DFT results

Formula & System & Functional & Carbon-hydrogen distance in the activated complex (bond being broken) [Å] & Imaginary frequency of the transition state (magnitude, rigid slab) [cm⁻¹] & q$_{Bader}$(ads) at the TS [e] & ΔE$_{ZPE}$‡ for the forward reaction [eV] \\
\hline
elementary step 1,3-cyclohexadiene* → cyclo[CH$_2$CHCHCHCHCH]* + H* over Ru(0001) & chd: 1,3-cyclohexadiene & rev-vdW-DF2 & 1.39 & 575 & -0.35 & -0.12 \\